We ran ωB97M-V//r²SCAN+rVV10 on the reaction Ni(CO)4 → Ni(CO)3* + CO (neutral ligand's displacement) on α-cristobalite SiO₂(101) surface with a single-silanol density of 4.9 nm⁻² (lateral cell area of 1.63 nm²) (remark: not checked against measurements) and found that its adsorption energy before reaction (negative if bound) is -0.50 eV, its reaction energy (from the separated reactants to the separated products) is 0.60 eV, its reaction energy (from the separated reactants to the separated products, at the best site found) is 0.45 eV, its reaction energy (from the separated reactants to the adsorbed products, before desorption) is 0.44 eV and its desorption energy of the gaseous product is 0.16 eV.